Calculated properties

Compound & Space group & System & Method & Remark & Result \\
\hline
MgRh2Pt & P4/mmm & Cu substituting for Rh, 1 in 16 & GGA-PBEsol & - & DOS near EF (about ±0.4 eV) 0.870 states/eV per atom \\
RbNaCuP & P2_1/m & - & HSE06 hybrid DFT & - & E_f -0.38 eV per atom \\
Nb2V3Al & P6_3/mmc & - & HSE06 hybrid DFT & - & calculated E_gap 0.00 eV \\
LiFeSi2O6 & C2/c & Mn substituting for Fe, 1 in 4 & GGA-PBEsol & not the ground state; doubtful: the moment doesn't fit the electron count, so bands are partly filled on this k-mesh & net spin magnetic moment per cell 18.26 μB; maximum local spin moment 3.831 μB \\
AlTe & C2/m & - & HSE06+D3(BJ) & - & calculated E_gap 1.27 eV \\
SmCoSb2 (100) surface & P4/nmm & 6.4 Å film & PET-OMat-S (machine-learned potential) & - & surface energy σ 0.85 J/m^2 \\
gamma-InSe & R3m & - & DFT-LDA & - & calculated ε(lowest unoccupied) − ε(highest occupied) 0.184 eV \\
Mg4AgCu & I422 & (100) surface, 16.2 Å film & HISS & doubtful: it includes the strain energy of another functional's geometry & surface energy σ 1.00 J/m^2 \\
Y8Si5As & I-4 & neutral V(Si) (site 2 of 2), 28-atom cell & r2SCAN meta-GGA & - & DOS near EF (about ±0.4 eV) 0.695 states/eV per atom \\
Hf3Si2 & P4/mbm & Ru(Hf) (4-fold site), 1 in 24 & r²SCAN+SOC & - & DOS near EF (about ±0.4 eV) 0.587 states/eV per atom \\
LaNi2In & P6_3/mmc & Sr(La), 1 in 8 & BEEF-vdW & doubtful: it includes the strain energy of another functional's geometry & substitution energy 0.84 eV \\
Sc2FeCo3 & R-3m & Au substituting for Fe, 1 in 4 & r2SCAN meta-GGA & doubtful & net spin magnetic moment per cell 19.12 μB \\
La4AgAu3 & Pm & - & SevenNet-l3i5 (machine-learned potential) & - & average volume per atom 28.4 Å3/atom \\
In2HfSe3 & P21/m & sheet, 1 layer & DFT-LDA & doubtful: it includes the strain energy of another functional's geometry & E_f -0.67 eV per atom \\
Ba2ZnSeO6 & Fm-3m & - & LAK & doubtful: it includes the strain energy of another functional's geometry & E_f -1.99 eV per atom \\
xifengite (Fe5Si3) & - & Ni(Si), 1 in 12 & r2SCAN meta-GGA & - & substitution energy 0.72 eV \\